Simulation summary

Ba2LaO6Ta (C2/m) by MACE-MPA-0 (machine-learned potential) => formation enthalpy -3.25 eV atom⁻¹
O5SbTa (Amm2) by DFT-PBE => formation enthalpy -1.86 eV atom⁻¹
GaIrLi2 (F-43m) by optB86b-vdW => formation enthalpy -0.41 eV atom⁻¹
Cd3Ga2SiO8 (Cm) by WC (remark: doubtful: it includes the strain energy of another functional's geometry) => formation enthalpy -1.56 eV atom⁻¹
Ga2Nb (P6/mmm) by optB86b-vdW => formation enthalpy -0.13 eV atom⁻¹
GeO8SiZr2 (P-4m2) by DFT-PBEsol => formation enthalpy -2.55 eV atom⁻¹
CCr2MoN3Ta (P3m1) by SevenNet-l3i5 (machine-learned potential) => formation enthalpy -0.27 eV atom⁻¹
CoFeHfNi (P4mm) by DFT-PBEsol => formation enthalpy -0.16 eV atom⁻¹
C4GeSi5 (Imm2) by WC (remark: doubtful: it includes the strain energy of another functional's geometry) => formation enthalpy -0.01 eV atom⁻¹
Zr2TiN2O (I4/mmm) by DFT-PBEsol => formation enthalpy -2.11 eV atom⁻¹
Ge4NiRu (R-3m) by WC (remark: doubtful: it includes the strain energy of another functional's geometry) => formation enthalpy -0.16 eV atom⁻¹
BaCaFeH6 (F-43m) by DFT-PBEsol => formation enthalpy -0.51 eV atom⁻¹